Computed values

HISS predicts that interstitial H near the interface of amorphous ZrO2 on amorphous Al2O3 (3.3 Å into the amorphous ZrO2 from interface 1, bonded to 1 O at charge +1, bonded to 2 Zr at charge -1) (remark: one site in one model; one charge is only metastable; the glass itself may hold the carrier; the same calculation in HSE06 missed its lab check) has a (+1/0) charge transition level above the VBM of amorphous ZrO2 of 6.48 eV.